Formula; Symmetry; Functional; Remark; Result
GaBiSe3; Cm; r2SCAN+rVV10; without LO-TO splitting; highest-frequency Γ mode without LO–TO splitting 273 cm⁻¹
TcReNb2; Fm-3m; r²SCAN; -; V/N 16 Å^3/atom